According to HSE06, CrGeSbO₆ (P4₂nm) has a theoretical direct band gap of 3.99 eV, a density ρ of 6.19 g/cm^3 and a decomposition energy ΔEd (compound minus competing phases) of -1 meV per atom.
At the r2SCAN level, LaMn₄Si₂ (Cmmm) (nonmagnetic calculation) shows an E_form of -0.2 eV per atom.
At the r2SCAN level, Ce₃NpO₈ (R3̄m) (remark: the magnetic order is undecided) shows a net spin moment of 0.2 μ_B/atom.
According to r2SCAN, Ca₂Au₅Zn₅(011) surface (Pmmm) has an E_surf of 0.9 J/m2.
At the the study of a defect in HSE06 (with r2SCAN+rVV10's lattice and size correction) level, a substitutional germanium impurity at the phosphorus site (GeP) in tetraphosphorus hexasulfide (P₄S₆) (P2₁/c) shows a HSE06 donor ionization energy of 1.71 eV, a defect acceptor ionization energy EA − EV calculated with HSE06 of 1.36 eV and a HSE06 trap depth of the deepest defect level, relative to the nearest band edge of 1.36 eV.
At the r2SCAN level, Li₄MgHg(001) surface (P2₁/m) (remark: on (001), N next to Li, H to Li and Mg) shows a r2SCAN final-state (FS) energy of NH₃ split into neighbouring adsorbates of -1.75 eV.
At the r2SCAN level, Nb₃N (Pnma) shows a modulus of elasticity in shear of 99 GPa and a Young modulus of 256 GPa.
According to HSE06, LiBeP (P4/nmm) has a theoretical direct band gap of 2.23 eV, a density ρ of 2.02 g/cm^3 and a decomposition energy ΔEd (compound minus competing phases) of -131 meV per atom. Experiment gives it a density of 1.98 g/cm³ (anti-PbFCl type).